Calculated properties

ωB97X-D3(BJ) run on reactant complex of the gas-phase protolysis NiCp2 + CH3C(O)OH → Ni(CH3C(O)O)Cp + CpH, triplet finished: nickel–carbon distance for the bond that the reaction cleaves = 2.19 Å, nickel-carbon bond order from Mayer analysis for the bond that the reaction breaks = 1.92, hydrogen–oxygen distance for the bond that the reaction cleaves = 0.98 Å, hydrogen-oxygen bond order from Mayer analysis for the bond that the reaction breaks = 0.91, Ni-O internuclear distance for the bond formed in going from reactants to products = 3.73 Å, Mayer bond index of the Ni-O bond that the reaction creates = 0.00